{"formula": "ordered TlCl0.75Br0.25", "sg": "Pmmm", "xc": "LDA", "density [g/cm³]": 7.986, "mean nearest-neighbour distance [Å]": 3.200, "cell parameter a [Å]": 3.746, "b [Å]": 5.287, "lattice parameter c [Å]": 10.54, "average distance from the Tl site to its first coordination shell [Å]": 3.373}